Computed values

compound; space group; case; functional; result
Ba2Sr2P2O; I4/mmm; -; optB88-vdW; mean atomic volume 28.6 A^3/atom
YAgS2; P3m1; (11-20) surface, 6.0 Å film; r2SCAN meta-GGA; E_vac − E_CBM 2.93 eV